Formula	System	Method	Remark	Activation barrier from the adsorbed reactant [eV]
*MoO2I2 → *MoO2I + *I on NH*-precovered Mo(321), 12.6 NH* nm⁻²	periodic surface cell of 1.11 square nanometres	RPBE//rev-vdW-DF2	it may split as it lands	0.41
the reaction AlI3* → AlI2* + I* on Al-terminated Al3Ti(110) precovered with 6.4 I per nm²	1.4 nm² cell	optB88-vdW//rev-vdW-DF2	the same calculation in rev-vdW-DF2 missed its lab check on clean surfaces' barriers; the layer rearranges into a higher form than its reference, and a lower one may exist; an adsorbed state may be short-lived; it may split as it lands; the layer has a lower arrangement that the search missed; the surface itself rearranges; only an estimate, as no saddle converged; the reactant is unbound in this method, so this means little	0.51